Computed values

Compound; System; Method; Remark; Total-energy change from initial to final state [eV]
Si dangling bond back-bonded to two Si and one O near the Al2O3/Si(001) interface; 0.6 Å into the Si from interface 1, the upper (001) face of Si against Al2O3, total charge 0, reaction: among the atoms of Si-H + HCl, a step that breaks Si-H and O-H and forms Si-Cl, Al-O and H-H; r2SCAN+rVV10; "one path at one site in one model; the products have a lower arrangement; not checked against measurements"; 0.43
trivalent Si (one dangling bond, neighbors Ge, O and Si) near the interface between SiO2 and (001)-oriented Si0.5Ge0.5 epitaxially strained to Si; 0.7 Å into the Si0.5Ge0.5 from interface 2, total charge 0, reaction: Si• + HF → Si-F + H; r2SCAN+rVV10; "one path at one site in one model; the released atom ends up bonded, not free; an end point may not be fully relaxed; the path dips below its start; the path dips below its end; not checked against measurements"; -1.04
regular Al–O bond near the Al2O3/In-terminated InAs(001) interface; 2.4 Å into the amorphous Al2O3 from interface 1, the upper cation-terminated (001) face of InAs against Al2O3, total charge 0, reaction: among the atoms of Al-O + H2, a step that breaks O-Al, O-Al, Al-O, Al-O, Al-O, Al-O and H-H and forms In-H, Al-O, Al-O, O-Al and O-H; RPBE; "one path at one site in one model; not checked against measurements"; 0.10
Ga dangling bond back-bonded to three N atoms near the interface of SiO2 on the polar faces of Al0.25Ga0.75N; 0.6 Å into the Al0.25Ga0.75N from interface 1, the metal face, (0001), of Al0.25Ga0.75N against SiO2, total charge 0, reaction: among the atoms of Ga-H + HCl, a step that breaks Ga-O, Ga-H and Cl-H and forms Al-Cl and H-H; RPBE; "one path at one site in one model; an end point may not be fully relaxed; may include a change elsewhere in the stack; the path dips below its end; not checked against measurements"; -1.16